Calculated properties

crystal  symmetry  case  theory  remark  result
MoVTe4  -  sheet  DFT (LDA)  doubtful  near-Fermi-level density of states (DOS, window half-width ≈ 0.2 eV) 0.741 states/eV per atom
ordered YSc$_{1.5}$Al$_{0.5}$N$_3$  P3m1  under biaxial strain of +1% in the (0001) plane  DFT (LDA)  -  strain along the (0001) plane normal -0.501 %
Sc$_2$InN$_3$  P-3m1  fixed Sc$_2$GaN$_3$ cell  DFT (r2SCAN)  -  theoretical minimum direct band gap 2.485 eV
Ti$_4$VCrC$_4$  C2/m  under biaxial strain of -1.2% in the (001) plane  SevenNet-0 (machine-learned potential)  -  V/N 11.1 Å³/atom